Simulation summary

| formula | symmetry | system | functional | remark | result |
|---|---|---|---|---|---|
| (11$\bar{2}$0) hexagonal Cd$_{2}$Y surface | #191 | slab thickness = 12.4 Å | DFT-PBE | - | mean distance to the nearest neighbour 3.023 Å; distance between the film's outermost nuclei 10.22 Å; shortest distance between two atoms 2.808 Å |
| monoclinic HfSSe | #8 | free-standing 2D crystal, number of layers: 2 | PET-OMat-S+D3(BJ) (machine-learned potential) | - | cleavage energy 0.42 J/m² |
| tetragonal iron selenide (FeSe) | #129 | antimony atom occupying a selenium lattice site, 25% Sb doping | LAK | doubtful: the cells may be in different spin or electronic states, so their differences needn't come from the stated change | density of states within about 0.4 eV of the Fermi level 0.784 states/eV per atom; spin polarisation near the Fermi level -23.53 %; net spin moment of the cell 10.01 μB; largest spin moment on one atom 2.646 μB |
| monoclinic Fe$_{6}$Mn | #12 | - | SevenNet-l3i5 (machine-learned potential) | - | formation energy -0.04 eV per atom |